First-principles data

Task: estimate the ωB97M-V/SMD//B3LYP-D4 result for the first intermediate in the aqueous cleavage of the Si-As bond of SiH2(OH)-AsH2 (a cluster model of arsenic-doped silicon) by water (helped by NH3) (3 further explicit waters, etchant at 1 mol/L, associative path; at this point: adduct).
Answer: Wiberg index of the scissile Si–As bond to the leaving group 0.55, IAO atomic charge at the Si centre 1.17 e and leaving As atom charge (IAO) -0.45 e